Simulation summary

compound; symmetry; system; functional; remark; result; experimental value
MnFe2B; Pnma; -; DFT (PBE); -; calculated band gap 0.00 eV; -
Sc3TcC4; Immm; -; DFT (r2SCAN); -; calculated band gap 0.00 eV; -
monoclinic Cu2SiS3; Cc; NM calculation; DFT (r2SCAN); -; energy of formation -0.55 eV per atom; -
TiRhGe; Pnma; -; DFT (r2SCAN); -; bulk modulus 183 GPa; -
BeAl2SeS3; Imm2; -; DFT (PBE); -; "density 3.24 g/cm³; cohesive energy 4.17 eV/atom"; -
Mg2Cr(PO4)2; P21/c; -; r²SCAN+U; the magnetic order is undecided; net moment 0.31 μB per atom; -
Mn2CrN4; Fd-3m; -; DFT (r2SCAN); -; net moment 1.14 μB per atom; -
K2FeSe2; Ibam; -; r²SCAN+rVV10; -; net moment 0.00 μB per atom; -
URuGe; Pnma; -; DFT (r2SCAN); -; "density 12.09 g/cm³; energy above competing phases 15 meV/atom; cohesive energy 5.75 eV/atom; states at Fermi level 0.72 per eV per atom"; -
LaP5; P21/m; -; DFT (r2SCAN); -; "density 3.67 g/cm³; energy above competing phases -14 meV/atom; cohesive energy 4.17 eV/atom"; -
NaBeAs; I41md; NM calculation; DFT (r2SCAN); -; bulk modulus 55 GPa; -
BaCa3Cu2; Pm; -; DFT (r2SCAN); -; volume 33.9 Å³ per atom; -
HfZr2Si3O12; Fddd; -; DFT (r2SCAN); -; volume 10.9 Å³ per atom; -
Be2SiO4; I-4; -; DFT (PBE); -; net moment 0.00 μB per atom; -
CaMnInO4; C2; -; r²SCAN+U+rVV10; -; energy of formation -2.39 eV per atom; -
BaPbTi2O6; Pmm2; -; DFT (r2SCAN); -; bulk modulus 92 GPa; -
SrMg2As2; P-3m1; -; G0W0@HSE06; -; "least direct gap by G0W0 from HSE06 2.84 eV; excess of the least direct gap over the band gap by G0W0 from HSE06 0.33 eV"; -
BaMgAsF; P4/nmm; -; hybrid DFT (HSE06); -; energy of formation -2.22 eV per atom; -
Te6ICl2; Cm; -; r²SCAN+rVV10; -; "density 5.29 g/cm³; cohesive energy 2.36 eV/atom"; -
RbAg2Cl3; Cmc21; -; hybrid DFT (HSE06); -; energy of formation -1.10 eV per atom; -
Zr3Os; I-42m; -; DFT (r2SCAN); -; energy of formation -0.30 eV per atom; -
TiVO4; Pmn21; -; DFT (r2SCAN); -; "density 4.44 g/cm³; energy above competing phases 18 meV/atom; cohesive energy 6.41 eV/atom"; -
Al8C3N4; R-3m; -; DFT (PBE); -; bulk modulus 170 GPa; -
HgF2; P4/nmm; -; DFT (PBE); -; energy of formation -1.35 eV per atom; HgF2 (Fm-3m): formation enthalpy -422.58 kJ/mol (298 K)